Computed values

| Compound | System | Theory | Remark | Relaxed vertical depth of the Cl left in or on the host, below its highest atom, negative above [angstrom] | Number of original slab bonds still broken between the remaining atoms after relaxation |
|---|---|---|---|---|---|
| reconstructed bare β-Si3N4(0001) | one impact of a neutral 5 eV Cl atom, incident along the normal, aimed at a point 0.1 Å from the highest Si atom, on a line that passes 0.10 Å from Si 0.6 Å below the top and 1.66 Å from N at the top, slab at 0 K | r2SCAN molecular dynamics | not checked against measurements; one trajectory, not a mean | -1.7 | 0.00 |